Within HSE06 ΔSCF on r2SCAN geometries, an In atom (neighbours O at 2.05, 2.07, 2.09 and 2.11 Å; nearest metal Zn at 2.83 Å; 2.69 Å from the defect) at interstitial H (charge +1; as a hydroxyl; nearest metals Ga at 2.3 Å, In at 2.6 Å, In at 2.7 Å, In at 2.9 Å and In at 2.9 Å) in amorphous In-Ga-Zn oxide (In:Ga:Zn = 2:3:1) (remark: not checked against measurements; a learned potential made the glass; without the cell's charged background, about 0.2 eV higher per unit of positive charge) is found to have a core-level In 3d binding-energy shift (relative to its element's mean in the defect-free film) of 0.07 eV.
An In atom (with a share of the trapped electrons; neighbours O at 2.11, 2.16, 2.24 and 2.26 Å; nearest metal In at 2.98 Å; 3.97 Å from the defect) at interstitial H (charge -1; as a hydroxyl; nearest metals Zn at 2.7 Å, In at 2.7 Å, Zn at 2.8 Å, Zn at 3.1 Å and Zn at 3.1 Å) in amorphous In-Zn-O with In:Zn = 1:2 was studied in HSE06 ΔSCF on r2SCAN geometries (remark: not checked against measurements; a learned potential made the glass; it may ionize in a larger cell; metals trap two of the electrons, and in HSE06 such forms are almost never as stable as charge +1; includes a lasting rearrangement of the glass; without the cell's charged background, about 0.2 eV higher per unit of positive charge), where its core-level In 3d binding-energy shift (relative to its element's mean in the defect-free film) equals -0.48 eV.
An In atom (with a share of the trapped electrons; neighbours O at 2.17, 2.28, 2.36, 2.36 and 2.37 Å; nearest metal In at 2.85 Å; 2.47 Å from the defect) at interstitial H (charge -1; as a hydroxyl; nearest metals Zn at 2.3 Å, In at 2.5 Å, Zn at 2.5 Å, In at 2.7 Å and In at 3.0 Å) in a-InGaZnO (In:Ga:Zn = 3:1:1) was studied in LAK ΔSCF on r2SCAN geometries (remark: not checked against measurements; a learned potential made the glass; metals trap two of the electrons, and in HSE06 such forms are almost never as stable as charge +1; without the cell's charged background, about 0.2 eV higher per unit of positive charge), where its core-level In 3d binding-energy shift (relative to its element's mean in the defect-free film) equals 0.06 eV.
An In atom (neighbours O at 2.11, 2.14, 2.29, 2.31 and 2.35 Å; H at 1.80 Å; nearest metal Ga at 3.19 Å; 1.8 Å from the defect) at two interstitial H from a split H2 (charge 0; as one H on metal and a hydroxyl; the metals nearest to either H are In at 1.8 Å, Ga at 2.3 Å, In at 2.7 Å, In at 2.7 Å and In at 2.8 Å) in amorphous In-Ga-O with In:Ga = 1:1 was studied in LAK ΔSCF on r2SCAN geometries (remark: not checked against measurements; a learned potential made the glass), where its core-level In 3d binding-energy shift (relative to its element's mean in the defect-free film) equals -0.35 eV.
Within r2SCAN ΔSCF, the vacancy-In pair (V_{Te}–In_{Cd}) in sphalerite-type CdTe (charge +1, atom: In with 3 Te at 3.11 Å, part of the defect) (remark: such values missed their lab check, which had only other elements) is found to have a core-level In 3d binding-energy shift (relative to In on Cd's site at charge +1) of -0.74 eV, an initial-state part of the In 3d shift (relative to In on Cd's site at charge +1) of -1.03 eV and a final-state (screening) part of the In 3d shift (relative to In on Cd's site at charge +1) of 0.29 eV.
Within LAK ΔSCF on r2SCAN geometries, an In atom (with a share of the trapped electrons; neighbours O at 2.06, 2.22, 2.22 and 2.25 Å; nearest metal In at 2.84 Å; 2.06 Å from the defect) at an O vacancy with one H 2.9 Å away (charge -1; as H on metal; the missing O was bonded to 2 Ga and 1 Zn; the metals nearest to the vacant site are In at 2.1 Å, In at 2.1 Å, Zn at 2.2 Å, Zn at 3.3 Å and Ga at 3.4 Å) in amorphous In-Ga-Zn oxide (In:Ga:Zn = 2:1:2) (remark: not checked against measurements; a learned potential made the glass; it may ionize in a larger cell; metals trap two of the electrons, and in HSE06 such forms are almost never as stable as charge +1; includes a lasting rearrangement of the glass; without the cell's charged background, about 0.2 eV higher per unit of positive charge) is found to have a core-level In 3d binding-energy shift (relative to its element's mean in the defect-free film) of -0.46 eV.
An In atom (neighbours O at 2.12, 2.13, 2.13, 2.17 and 2.18 Å; nearest metal Zn at 2.99 Å; 2.37 Å from the defect) at an O vacancy (charge +2; the missing O was bonded to 2 In and 1 Ga; nearest metals Ga at 2.1 Å, In at 2.4 Å, In at 2.4 Å, In at 3.5 Å and Ga at 3.7 Å) in a-InGaZnO (In:Ga:Zn = 3:2:1) was studied in HSE06 ΔSCF on r2SCAN geometries (remark: not checked against measurements; a learned potential made the glass; without the cell's charged background, about 0.2 eV higher per unit of positive charge), where its core-level In 3d binding-energy shift (relative to its element's mean in the defect-free film) equals 0.18 eV.
Within HSE06 ΔSCF on r2SCAN geometries, an In atom (with a share of the trapped electrons; neighbours O at 2.16, 2.26, 2.33, 2.40 and 2.42 Å; nearest metal Zn at 2.77 Å; 3.04 Å from the defect) at interstitial H (charge -1; as a hydroxyl; nearest metals Zn at 2.2 Å, In at 2.4 Å, In at 2.6 Å, Zn at 2.7 Å and Zn at 2.8 Å) in a-InGaZnO (In:Ga:Zn = 2:1:3) (remark: not checked against measurements; a learned potential made the glass; it may ionize in a larger cell; metals trap two of the electrons, and in HSE06 such forms are almost never as stable as charge +1; without the cell's charged background, about 0.2 eV higher per unit of positive charge) is found to have a core-level In 3d binding-energy shift (relative to its element's mean in the defect-free film) of -1.11 eV.
An In atom (with a share of the trapped electrons; neighbours O at 2.07, 2.13 and 2.18 Å; nearest metal Zn at 2.80 Å; 1.58 Å from the defect) at an O vacancy (charge 0; the missing O was bonded to 1 In, 2 Ga and 1 Zn; nearest metals In at 1.6 Å, Ga at 2.0 Å, Zn at 2.1 Å, Ga at 2.2 Å and Zn at 3.6 Å) in a-InGaZnO (In:Ga:Zn = 1:3:2) was studied in LAK ΔSCF on r2SCAN geometries (remark: not checked against measurements; a learned potential made the glass), where its core-level In 3d binding-energy shift (relative to its element's mean in the defect-free film) equals -0.59 eV.
An In atom (neighbours O at 2.05, 2.06, 2.19 and 2.48 Å; H at 1.82 Å; nearest metal In at 3.14 Å; 1.82 Å from the defect) at an O vacancy holding two H (charge +2; as one H on metal and a hydroxyl; the missing O was bonded to 4 In; nearest metals In at 2.0 Å, In at 2.3 Å, In at 2.4 Å, In at 2.9 Å and In at 4.0 Å) in In2O3 with an amorphous structure was studied in r2SCAN ΔSCF (remark: not checked against measurements; a learned potential made the glass; without the cell's charged background, about 0.2 eV higher per unit of positive charge), where its core-level In 3d binding-energy shift (relative to its element's mean in the defect-free film) equals 0.67 eV.
Within r2SCAN ΔSCF, an In atom (with a share of the trapped electrons; neighbours O at 2.20, 2.22, 2.23 and 2.25 Å; nearest metal In at 2.91 Å; 1.82 Å from the defect) at an O vacancy with one H 2.5 Å away (charge -1; as H on metal; the missing O was bonded to 2 In, 1 Ga and 1 Zn; the metals nearest to the vacant site are In at 1.8 Å, In at 1.9 Å, In at 2.7 Å, In at 3.3 Å and Ga at 3.6 Å) in a-InGaZnO (In:Ga:Zn = 5:1:3) (remark: not checked against measurements; a learned potential made the glass; it may ionize in a larger cell; metals trap two of the electrons, and in HSE06 such forms are almost never as stable as charge +1; without the cell's charged background, about 0.2 eV higher per unit of positive charge) is found to have a core-level In 3d binding-energy shift (relative to its element's mean in the defect-free film) of -0.28 eV.
An In atom (with a share of the trapped electrons; neighbours O at 2.12, 2.12, 2.23 and 2.23 Å; nearest metal In at 2.88 Å; 3.61 Å from the defect) at an O vacancy (charge 0; the missing O was bonded to 3 In; nearest metals In at 2.1 Å, In at 2.2 Å, In at 2.8 Å, In at 3.6 Å and In at 3.6 Å) in amorphous In-Ga-Zn oxide (In:Ga:Zn = 10:1:1) was studied in r2SCAN ΔSCF (remark: not checked against measurements; a learned potential made the glass; it may ionize in a larger cell; includes a lasting rearrangement of the glass), where its core-level In 3d binding-energy shift (relative to its element's mean in the defect-free film) equals -0.17 eV.
Within LAK ΔSCF on r2SCAN geometries, an In atom (with a share of the trapped electrons; neighbours O at 2.14, 2.18, 2.26 and 2.41 Å; nearest metal In at 2.93 Å; 2.09 Å from the defect) at an O vacancy (charge 0; the missing O was bonded to 2 In and 1 Zn; nearest metals In at 2.0 Å, In at 2.1 Å, Zn at 2.6 Å, Zn at 2.8 Å and Zn at 3.4 Å) in amorphous In-Zn-O with In:Zn = 1:3 (remark: not checked against measurements; a learned potential made the glass; it may ionize in a larger cell) is found to have a core-level In 3d binding-energy shift (relative to its element's mean in the defect-free film) of -0.52 eV.
An In atom (with a share of the trapped electrons; neighbours O at 2.06, 2.18 and 2.20 Å; nearest metal In at 2.79 Å; 2.01 Å from the defect) at an O vacancy (charge 0; the missing O was bonded to 4 In; nearest metals In at 2.0 Å, In at 2.1 Å, In at 2.5 Å, In at 2.7 Å and Ga at 3.4 Å) in a-InGaZnO (In:Ga:Zn = 4:1:1) was studied in LAK ΔSCF on r2SCAN geometries (remark: not checked against measurements; a learned potential made the glass), where its core-level In 3d binding-energy shift (relative to its element's mean in the defect-free film) equals -0.21 eV.
An In atom (neighbours O at 2.05, 2.06, 2.11 and 2.23 Å; H at 2.10 Å; nearest metal In at 3.30 Å; 2.1 Å from the defect) at an O vacancy holding two H (charge +2; as one H on metal and a hydroxyl; the missing O was bonded to 4 In; nearest metals In at 2.2 Å, In at 2.2 Å, In at 2.2 Å, In at 2.7 Å and In at 3.8 Å) in amorphous In-Ga-O with In:Ga = 3:1 was studied in r2SCAN ΔSCF (remark: not checked against measurements; a learned potential made the glass; without the cell's charged background, about 0.2 eV higher per unit of positive charge), where its core-level In 3d binding-energy shift (relative to its element's mean in the defect-free film) equals 0.58 eV.
Within r2SCAN ΔSCF, an In atom (with a share of the trapped electrons; neighbours O at 2.28, 2.30, 2.30 and 2.45 Å; nearest metal Zn at 3.21 Å; 1.8 Å from the defect) at an O vacancy with one H 2.1 Å away (charge -1; as H on metal; the missing O was bonded to 3 In; the metals nearest to the vacant site are In at 1.8 Å, In at 2.1 Å, In at 2.5 Å, In at 3.7 Å and In at 3.7 Å) in a-InGaZnO (In:Ga:Zn = 3:1:2) (remark: not checked against measurements; a learned potential made the glass; the structure isn't a minimum in HSE06; it may ionize in a larger cell; metals trap two of the electrons, and in HSE06 such forms are almost never as stable as charge +1; without the cell's charged background, about 0.2 eV higher per unit of positive charge) is found to have a core-level In 3d binding-energy shift (relative to its element's mean in the defect-free film) of -0.79 eV.